First-principles data

According to PBE, an atomically thin sheet of ordered Hf<sub>0.5</sub>Zr<sub>0.5</sub>Se<sub>0.5</sub>S<sub>1.5</sub> has a mixing energy relative to isostructural HfZrSe<sub>4</sub> and HfZrS<sub>4</sub> sheets of 1.480 meV atom⁻¹.